First-principles data

| crystal | space group | system | method | remark | result |
|---|---|---|---|---|---|
| Au2AgSn | P-6m2 | (11-20) surface, 8.4 Å film | rev-vdW-DF2 | doubtful: it includes the strain energy of another functional's geometry | surface energy per unit area 0.6 J m⁻² |
| GeSb2SeTe3 | - | neutral Sb vacancy (next to 3 Se and 3 Te) in a sheet, relative to the pure elements, supercell of 28 atoms | MACE-MPA-0 (machine-learned potential) | - | defect formation enthalpy ΔHf 0.6 eV |
| ordered PtSe1.5Te0.5 | - | 2D sheet | DFT-PBEsol | doubtful | CBM depth below vacuum 4.9 eV |
| Al2AsP | P-4m2 | - | GFN1-xTB (tight binding) | - | formation energy referenced to the F-43m phases of AlP and AlAs -28.21 meV per atom |
| rhombohedral TaW3 | R-3m, #166 | - | PET-OMAD-S (machine-learned potential) | - | B0 264 GPa |
| TaMo2CrN4 | P-6m2 | neutral Ta vacancy, 32-atom cell | DFT-PBE | doubtful: the average over energy may be far from the value at the Fermi level itself, and can even change the other way | density of states within about 0.4 eV of the Fermi energy 0.545 states/eV per atom |
| trigonal Au2Ag(11-20) | P-3m1, #164 | 5.8 Å slab | DFT-PBE | doubtful: it includes the strain energy of another functional's geometry | surface energy per unit area 0.9 J m⁻² |
| rhombohedral Zr2Fe2AsI | R3m, #160 | substitutional Ge impurity at the As site, 1 in every 4 substituted | DFT-PBE | - | lattice parameter a 4.224 Å; lattice parameter c 20.90 Å; ⟨d⟩ from the doped site to its 10 NNs 2.782 Å; per-atom volume change ΔV/V0 0.384 % |